DFT results

tetragonal TiPbO3 [P4mm, No. 99], Sc_{Pb} defect, 1 in every 8 substituted by r2SCAN meta-GGA (remark: doubtful: the result may have an error that comes from the set-up or the analysis) -> average of the 8 shortest interatomic distances from the doping site 2.417 Å
orthorhombic ZrCaO3 [Pnma, No. 62], Mo_{Ca} defect, 1 in every 8 substituted by HSE06 hybrid DFT (remark: doubtful: the result may have an error that comes from the set-up or the analysis) -> average of the 8 shortest interatomic distances from the doping site 2.553 Å
Mn3Si [Fm-3m, No. 225], Ir_{Mn} defect (next to 8 Mn), doped with 16.7% iridium by GGA-PBEsol -> average of the 8 shortest interatomic distances from the doping site 2.556 Å, volumetric strain based on volume per atom 5.926 %
D03 Fe3Ge, Ag_{Fe} defect (next to 4 Fe and 4 Ge), doped with 16.7% silver by GGA-PBEsol -> average of the 8 shortest interatomic distances from the doping site 2.629 Å, volumetric strain based on volume per atom 9.171 %
ZnNiPd2 [Fm-3m, No. 225], Pt_{Pd} defect, 1 in every 16 substituted by r2SCAN meta-GGA -> average of the 8 shortest interatomic distances from the doping site 2.595 Å
Pd2AgZn [Fm-3m], Co substituting for Pd, 1 in 16 by r2SCAN meta-GGA (remark: doubtful: the run may have ended in a false, metastable or unconverged electronic or spin state) -> average of the 8 shortest interatomic distances from the doping site 2.663 Å, volumetric strain based on volume per atom -0.583 %
low-temperature orthorhombic NiLa2O4, Sc_{La} defect, doped with 25% scandium by r2SCAN meta-GGA (remark: doubtful: the result may have an error that comes from the set-up or the analysis) -> average of the 8 shortest interatomic distances from the doping site 2.392 Å
B2 RuAl [Pm-3m], W substituting for Ru, 1 in 32 by r2SCAN meta-GGA (remark: doubtful: the result may have an error that comes from the set-up or the analysis) -> average of the 8 shortest interatomic distances from the doping site 2.684 Å
Ru3NbTi2 [P4/mmm, No. 123], Pd_{Ru} defect (site 3 of 4), doped with 4.17% palladium by r2SCAN meta-GGA (remark: doubtful: the cells may differ in a second way, such as a distortion that only some of them made, so their differences needn't come from the stated change) -> average of the 8 shortest interatomic distances from the doping site 2.690 Å
CaGe2O5 [P-1, No. 2], Ta_{Ca} defect, 1 in every 4 substituted by r2SCAN meta-GGA (remark: doubtful: the result may have an error that comes from the set-up or the analysis) -> average of the 8 shortest interatomic distances from the doping site 2.316 Å
tetragonal HfSrO3 [I4/mcm, No. 140], Na_{Sr} defect, 1 in every 6 substituted by r2SCAN meta-GGA (remark: doubtful: the cell, or its vacuum, may be too small for this result) -> average of the 8 shortest interatomic distances from the doping site 2.782 Å
Th3P4-type Hf3N4, Ba_{Hf} defect, 1 in every 12 substituted by r2SCAN meta-GGA -> average of the 8 shortest interatomic distances from the doping site 2.685 Å, volumetric strain based on volume per atom 10.80 %
ZrS3 [P21/m, No. 11], Ag_{Zr} defect, 1 in every 8 substituted by rVV10 -> average of the 8 shortest interatomic distances from the doping site 2.822 Å, volumetric strain based on volume per atom 1.968 %
Zn6Ag5Au [Cmmm, No. 65], Ga_{Zn} defect (next to 6 Ag and 2 Au), 1 in every 18 substituted by r2SCAN meta-GGA -> average of the 8 shortest interatomic distances from the doping site 2.753 Å, volumetric strain based on volume per atom 0.379 %
two-layer pseudowollastonite (CaSiO3), Mg_{Ca} defect (site 2 of 2), 1 in every 6 substituted by r2SCAN meta-GGA (remark: doubtful: the result may have an error that comes from the set-up or the analysis) -> average of the 8 shortest interatomic distances from the doping site 2.472 Å
tetragonal zircon VBiO4 [I41/amd, No. 141], Co_{Bi} defect, doped with 25% cobalt by HSE06 hybrid DFT (remark: doubtful: the result may have an error that comes from the set-up or the analysis) -> average of the 8 shortest interatomic distances from the doping site 2.447 Å
MgCa3Sr [Pm-3m, No. 221], Zn_{Mg} defect, 1 in every 6 substituted by r2SCAN meta-GGA -> average of the 8 shortest interatomic distances from the doping site 3.332 Å, volumetric strain based on volume per atom -1.888 %
Cu2SrO3 [Cmmm, No. 65], Ti_{Sr} defect, 1 in every 6 substituted by r2SCAN meta-GGA -> average of the 8 shortest interatomic distances from the doping site 2.326 Å, volumetric strain based on volume per atom -0.372 %
In3Au2Pd3 [P63/mcm, No. 193], Hg_{Au} defect, 1 in every 8 substituted by r2SCAN meta-GGA (remark: doubtful: two programs disagree under PBEsol) -> average of the 8 shortest interatomic distances from the doping site 2.833 Å
ScPSe [P4/nmm, No. 129], As_{P} defect, doped with 6.25% arsenic by GGA-PBEsol (remark: doubtful: differences from other cells or methods may come from unequal k-meshes, smearings or other settings) -> average of the 8 shortest interatomic distances from the doping site 2.702 Å
Al7Cu2NiPt2 [Cm, No. 8], Au_{Cu} defect (next to 8 Al), doped with 12.5% gold by GGA-PBEsol -> average of the 8 shortest interatomic distances from the doping site 2.609 Å, volumetric strain based on volume per atom 1.017 %
InSb [Cmcm], Co substituting for In (site 1 of 2), 8.33% Co by r2SCAN meta-GGA -> average of the 8 shortest interatomic distances from the doping site 2.895 Å, volumetric strain based on volume per atom -2.035 %
Bi2RuO6 [C2/m, No. 12], Ge_{Bi} defect (8-fold site), 1 in every 8 substituted by r2SCAN meta-GGA -> average of the 8 shortest interatomic distances from the doping site 2.421 Å, volumetric strain based on volume per atom 1.947 %
SnIn4 [C2/m, No. 12], Mg_{Sn} defect, 1 in every 6 substituted by GGA-PBEsol -> average of the 8 shortest interatomic distances from the doping site 3.075 Å, volumetric strain based on volume per atom -0.871 %